DFT results

| Compound | Space group | Case | Theory | Remark | Result |
|---|---|---|---|---|---|
| cubic OsAl | Pm-3m, cubic | point defect Zn_Os | r2SCAN | not checked against measurements | solution energy (against bulk Zn and bulk Os) 0.31 eV |
| [VO(C2H5NO2)(OH)2(H2O)2]⁺(aq) + C2H5NO2(aq) ⇌ [VO2(C2H5NO2)2(H2O)]⁺(aq) + 2 H2O | - | ligand, in any protonation state: glycinate | LC-ωPBE-D3(BJ)/SMD//B3LYP-D4 with no outer waters | not checked against measurements, and ωB97M-V/SMD's mean absolute error on binding constants is 9.3 log units | log10 of the equilibrium constant at 25 °C 6.1 |
| α-aluminium oxide | R-3c, rhombohedral | N_O–Mg_Al pair, charge 0, spin 1, about C1 symmetry, nucleus: O with 4 Al at 1.86 to 1.99 Å, 2.58 Å from the atom with the most spin | r2SCAN on HSE06 geometries | in a test radical the isotropic part was over 25% off the all-electron value | isotropic ¹⁷O hyperfine coupling a -7.45 MHz; axial ¹⁷O hyperfine coupling b (A∥ = a + 2b) -5.65 MHz |
| amorphous In-Ga oxide (In:Ga = 1:5) | - | O atom (neighbours Ga at 1.83 Å (which has 5 O), Ga at 2.00 Å (5 O), In at 2.08 Å (6 O); 2.41 Å from the defect) at interstitial H (charge -1; as H on metal; nearest metals Ga at 1.5 Å, Ga at 2.7 Å, Ga at 2.8 Å, Ga at 2.9 Å and Ga at 3.1 Å) | r2SCAN | not checked against measurements; a learned potential made the glass; usually not the lowest form at this charge; without the cell's charged background, about 0.2 eV higher per unit of positive charge; with the core hole its sign may differ | initial-state O 1s binding-energy shift (relative to its element's mean in the defect-free film) -0.08 eV; initial-state O 1s binding-energy shift (relative to the same atom without the defect) -0.46 eV |
| amorphous multicomponent oxide with In, Ga and Zn cations in a mole ratio of 3:1:1 | - | O atom (bonded to 3 In; 3.94 Å from the defect) at interstitial H (charge +1; as a hydroxyl; nearest metals In at 2.4 Å, Zn at 2.5 Å, Zn at 2.6 Å, In at 2.6 Å and In at 2.6 Å) | r2SCAN | not checked against measurements; a learned potential made the glass; without the cell's charged background, about 0.2 eV higher per unit of positive charge; with the core hole its sign may differ | initial-state O 1s binding-energy shift (relative to its element's mean in the defect-free film) -0.28 eV; initial-state O 1s binding-energy shift (relative to the same atom without the defect) 0.06 eV |
| HfB2 | P6/mmm | Co on Hf's site | r2SCAN | not checked against measurements; may not be converged with the cell's size | solution energy (against bulk Co and bulk Hf) 4.46 eV |
| cubic gold dialuminide | Fm-3m, cubic | point defect Mo_Au, chemical potentials bounded by the elemental phases or spontaneous vacancy formation, competing compounds not considered | r2SCAN | not checked against measurements | solution energy (Au-rich, Mo from bulk Mo) 3.31 eV; solution energy (Al-rich, Mo from bulk Mo) 1.86 eV |
| bare Au(111) substrate | - | ordered monolayer of the carboxylic acid C3H6O2 (R-COOH → RCOO* + ½ H2, R = ethyl), grafting density 3.92 molecules/nm², 2 per simulation cell | rev-vdW-DF2 | this kind of calculation missed its lab check; without the herringbone reconstruction | monolayer thickness (from the uncoated surface's top atom to the molecules', not counting H) 4.7 Å |
| hydroxylated monoclinic HfO2(-111), with 2.3 terminal OH and 2.3 bridging OH per nm² | - | reaction O-H* + InCp → O-In* + CpH (first ligand exchange), 1.31 nm² cell | transition-state theory on r2SCAN+rVV10 | this method missed its lab check on barriers; other bonds change too | log10 of the rate of crossing the barrier in s⁻¹ (from the gas at 1 Torr, per free site, 100 °C) 4.1; log10 of the rate of crossing the barrier in s⁻¹ (from the gas at 1 Torr, per free site, 200 °C) 3.6; log10 of the rate of crossing the barrier in s⁻¹ (from the gas at 1 Torr, per free site, 300 °C) 3.3; log10 of the rate of crossing the barrier in s⁻¹ (from the gas at 1 Torr, per free site, 400 °C) 3.2; log10 of the rate constant of crossing the barrier in s⁻¹ (from the adsorbed state, 100 °C) 4.8; log10 of the rate constant of crossing the barrier in s⁻¹ (from the adsorbed state, 200 °C) 6.7 |
| Au at the Σ13 (431)[-111] symmetric tilt grain boundary in bcc Mo | - | one segregated atom for every 1.01 nm² of boundary | PBEsol | only its sign in r2SCAN was checked against measurements | Rice-Wang change in the work of separation per solute atom (negative if embrittling) (solute at its most stable site on either fracture surface) -1.34 eV |
| diamond cubic elemental silicon | - | Zn_Si–Zn_Si pair, spin state with total moment 2 μB for defect charge 0 and 1 μB for defect charge -1 | r2SCAN | the spin is unsure; a lower electronic state was found; from an extrapolated curve; such barriers missed their lab check, and real ones can be far lower | classical capture barrier from the configuration-coordinate curves (hole capture at charge -1) 0.17 eV |
| gas-phase ion-pair formation e⁻ + SeH(NEt2) → SeH⁻ + NEt2⁺ (rearranged) + e⁻ | - | - | r2SCAN-D4//ωB97X-D3(BJ) | not checked against measurements | thermochemical threshold energy at 0 K 4.93 eV |
| amorphous multicomponent oxide with In, Ga and Zn cations in a mole ratio of 3:2:1 | - | O atom (bonded to 1 In, 2 Ga and 1 Zn at 1.85 to 2.52 Å), pristine, quenched model 3 | r2SCAN with semicore states | such values missed their lab check; a learned potential made the glass | quadrupole coupling C_Q of ¹⁷O 3.78 MHz |
| hydroxylated wurtzite ZnO(0001) (5.6 bridging OH/nm²) | - | surface Zn atom (bonded to 3 O, and to O of the adsorbate; 1.3 Å below the adsorbate-free surface's top heavy atom) beside intact adsorbed hexafluoroacetylacetone (enol), at a coverage of 0.92/nm² | HSE06 ΔSCF on r2SCAN+rVV10 geometries | its lab check passed, but had no case like this; the slab has an unscreened polarization field; the slab's own field lowers the top's lines by roughly 0.2 eV against the substrate's; its calibration, in a metal, may not carry over; a bond of the surface opens | core-level Zn 2p3/2 binding energy (from the vacuum level of the adsorbate-free surface, calibrated to one measured line) 1024.09 eV |
| tetragonal InAlP2 | P-4m2, tetragonal | point defect Re_Al, best-case growth conditions for incorporation, μ_Re = -0.13 eV and μ_Al = -0.83 eV with the elemental standard states as zero | r2SCAN with HSE06 band edges | not checked against measurements | formation energy with Fermi level in mid gap 2.48 eV |
| cubic Al4Sb3As | P-43m, cubic | point defect Sr_Al, ordered alloy | r2SCAN+rVV10 with HSE06 band edges | such peaks were too low in GaN; this method missed its lab check on levels | emission peak if radiative (electron capture at charge 0) 0.67 eV |